First-principles data

r2SCAN with HSE06 band edges run on monoclinic AlNbO4 (C2/m, no. 12), F at the O position, on the 4i (0.14, 0, 0.03) site finished: (+1/0) defect level below the bottom of the conduction band = 0.95 eV
HSE06 run on xenotime TbPO4, native Tb interstitial (remark: 4f levels left out) finished: (−1/−3) defect level below the bottom of the conduction band = 1.78 eV
DD-RSH-CAM run on hexagonal BaTiO3 (P63/mmc), Nb on Ti's site, site 2a at 0 0 0 (remark: further charges may be stable; The perfect crystal gains by a distortion that a defect or a carrier set off in another calculation, so it is probably unstable at 0 K, and these numbers are for the undistorted form) finished: (+1/0) defect level below the bottom of the conduction band = 0.17 eV
r2SCAN with HSE06 band edges run on ordered In0.25Ga1.75O3 (P-1, no. 2), native Ga interstitial (remark: further charges may be stable) finished: (+3/+1) defect level below the bottom of the conduction band = 0.33 eV
HSE06 run on monoclinic ZrO2, defect pair of Ta at the Zr position and an O vacancy defect finished: (0/−1) defect level below the bottom of the conduction band = 0.39 eV, (−1/−3) defect level below the bottom of the conduction band = 0.08 eV
r2SCAN with HSE06 band edges run on BaTi2O5 (Pnma), Fe on Ti's site, site 4c at 0.27 0.25 0.9 finished: (−1/−2) defect level below the bottom of the conduction band = 0.43 eV
r2SCAN with HSE06 band edges run on 1:2 ordered perovskite Ba3MgNb2O9, F at the O position, on the 6i (0.17, 0.83, 0.67) site (remark: further charges may be stable) finished: (+1/0) defect level below the bottom of the conduction band = 0.36 eV
DD-RSH-CAM run on Sr2TiO(PO4)2 (Cc), interstitial H (remark: further charges may be stable) finished: (+1/0) defect level below the bottom of the conduction band = 2.27 eV
DD-RSH-CAM run on tetragonal zircon BiVO4 (I41/amd), O vacancy (remark: further charges may be stable) finished: (+1/0) defect level below the bottom of the conduction band = 0.19 eV
r2SCAN with HSE06 band edges run on columbite-type MgNb2O6, O vacancy defect, Wyckoff position 8d at (0.08, 0.12, 0.59) (remark: further charges may be stable) finished: (+2/+1) defect level below the bottom of the conduction band = 1.47 eV
r2SCAN with HSE06 band edges run on Nb2P4O15 (P21, no. 4), Mo at the Nb position, site at 0.22 0.98 0.9, multiplicity 2, Wyckoff letter a (remark: Its formation energy is below zero at every Fermi level, so either the crystal takes up this defect in bulk, or a competing phase that would limit it isn't listed) finished: (0/−1) defect level below the bottom of the conduction band = 0.11 eV
r2SCAN+rVV10 with HSE06 band edges run on kermesite (Sb2OS2) (P-1, no. 2), vanadium at the Sb position, on the 2i (0.04, 0.67, 0.13) site (remark: further charges may be stable) finished: (+2/0) defect level below the bottom of the conduction band = 0.70 eV
r2SCAN with HSE06 band edges run on Na14Cd2O9 (P-3, no. 147), C at the O position, 6g (0.04, 0.69, 0.66) (remark: further charges may be stable) finished: (+1/0) defect level below the bottom of the conduction band = 0.38 eV
r2SCAN with HSE06 band edges run on Y2Hf2O5Se2 (I4/mmm, no. 139), Hf-on-Y antisite (remark: further charges may be stable) finished: (+1/0) defect level below the bottom of the conduction band = 0.55 eV
DD-RSH-CAM run on HfTi3O8 (P-1), interstitial H finished: (+1/0) defect level below the bottom of the conduction band = 1.20 eV
r2SCAN with HSE06 band edges run on AgZnAlF6 (P-31c, no. 163), In at the Zn position (remark: further charges may be stable) finished: (+1/−1) defect level below the bottom of the conduction band = 1.40 eV
DD-RSH-CAM run on Na3SbO3 (I-43m, no. 217), Cr at the Sb position finished: (0/−1) defect level below the bottom of the conduction band = 1.16 eV
r2SCAN with HSE06 band edges run on Ca2VO4Cl (Pbcm, no. 57), vanadium-on-Ca antisite, 4d site at (0.36, 0.53, 0.25) finished: (0/−1) defect level below the bottom of the conduction band = 0.57 eV
DD-RSH-CAM run on ordered In0.5Al0.5Sb (P-4m2, no. 115), Si at the Al position finished: (+1/0) defect level below the bottom of the conduction band = 0.22 eV
r2SCAN with HSE06 band edges run on ZnInGaO4 (R3m, no. 160), Nb at the Ga position (remark: further charges may be stable) finished: (+2/+1) defect level below the bottom of the conduction band = 0.25 eV
DD-RSH-CAM run on Li2(OH)I (Pnma), Ho on Li's site (remark: 4f levels left out) finished: (0/−1) defect level below the bottom of the conduction band = 0.85 eV
DD-RSH-CAM run on langasite-type Ca3Al3NbSi2O14, Ti at the Al position finished: (+1/0) defect level below the bottom of the conduction band = 2.15 eV
r2SCAN with HSE06 band edges run on cubic Zn2Ti3O8, Nb at the Ti position (remark: further charges may be stable) finished: (+1/0) defect level below the bottom of the conduction band = 0.24 eV
r2SCAN with HSE06 band edges run on GeTa2O6 (Cc, no. 9), native Ge interstitial (remark: further charges may be stable) finished: (+2/0) defect level below the bottom of the conduction band = 0.26 eV